Q: What does HSE12s give for Te_{W}^× (next to 6 Se) in TaWSe3Te in No. 156 (36-atom cell) (remark: doubtful: the cells may differ in a second way, such as a distortion that only some of them made, so their differences needn't come from the stated change)?
A: The density of states within about 0.4 eV of the Fermi energy is 0.318 states/eV per atom.

Task: estimate the r²SCAN result for Au_{Zr} (8-fold site) in Zr3GeO8 in No. 121 (1 in 6).
Answer: a-axis length 5.040 angstrom, c-axis lattice parameter 10.60 angstrom, average distance from the impurity site to the 8 nearest atoms 2.293 angstrom and relative change in volume per atom 1.757 %

Q: What does LDA give for Au_{Pb} in PbO2 in No. 62 (1 in 8)?
A: The density of states within about 0.4 eV of the Fermi energy is 0.184 states/eV per atom.

Task: estimate the AM05 result for a (100) slab of Rh2Pt in No. 62 (8.1 Å film) (remark: doubtful: it includes the strain energy of another functional's geometry).
Answer: surface energy 2.8 J m-2

Q: What does HSE06 give for V_{Ge}^× (site 3 of 4) in CoNi3Ge4 in No. 6 (32-atom cell)?
A: The density of states within about 0.4 eV of the Fermi energy is 0.269 states/eV per atom.

Q: What does r²SCAN give for V_{H}^× (6-fold site) in Rb3PtH5 in No. 127 (36-atom cell)?
A: The average outward displacement of the defect's nearest neighbors is 0.072 angstrom and the max. displacement of host atoms is 0.107 angstrom.

Task: estimate the LDA result for H_{O} (site 3 of 7) in Al2Ti2GeO9 in No. 12 (1 in 18) (remark: doubtful).
Answer: total magnetization of the cell 0.500 μ_B and highest spin magnetic moment among all atomic sites 0.192 μ_B

Q: What does PET-OMat-S (machine-learned potential) give for ZrTa5NiGe2 in No. 38?
A: The compression modulus is 181 GPa.